DFT results

r²SCAN gives orthorhombic Ni3Sc12N12H2 (space group Immm) a volume of 10.8 Å³/atom.

HSE predicts that orthorhombic GaGe8As (space group Imm2) has a volume of 23.0 Å³/atom.

HSE gives monoclinic SiB2O5 (space group P21) a volume of 9.6 Å³/atom.

r²SCAN gives orthorhombic Ta3B8 (space group Fmmm) a volume of 9.6 Å³/atom.